Simulation summary

According to HSE06, Zr5NiPt2 (space group P-4m2) (remark: doubtful: it includes the strain energy of another functional's geometry) has a ΔE_mix vs. P-4m2 Zr5Pt3 and P-4m2 Zr5Ni3 of -22.03 meV/atom.

According to r2SCAN, Zr5Ni2Pt (space group P-4m2) (remark: doubtful: the cell and its end members may not have kept one structure) has a ΔE_mix vs. P-4m2 Zr5Pt3 and P-4m2 Zr5Ni3 of -0.469 meV/atom.